Simulation summary

ferroelectric LiTaO3 (R3c), neutral O vacancy, O-rich by DFT-r2SCAN => energy of formation 6.94 eV
Lu6Ge4O17 (P2/c) by DFT-HSE06 => magnetization M 0.00 μB per atom
orthorhombic AlTaO4 (Cmmm, orthorhombic) by DFT-r2SCAN => modulus of rigidity 134 GPa, modulus of elasticity 338 GPa
monoclinic Cd2Sn2As3P (C2, monoclinic) by DFT-HSE06 => calculated electronic band gap 0.51 eV
chalcopyrite CuGaTe2 (I-42d), neutral Te vacancy by DFT-r2SCAN => vacancy-induced change in total magnetic moment 0.00 μ_B
trigonal InCrTeO6 (P321, trigonal) by r²SCAN+U+rVV10 => theoretical density 6.37 g/cm³, energy relative to competing phases 3 meV per atom
orthorhombic La2Cu3Zn2 (Cmcm, orthorhombic) by DFT-r2SCAN => magnetization M 0.00 μB per atom
orthorhombic Zr5Si2As2 (Cmce, orthorhombic) by DFT-r2SCAN => ΔE_f -1.14 eV atom⁻¹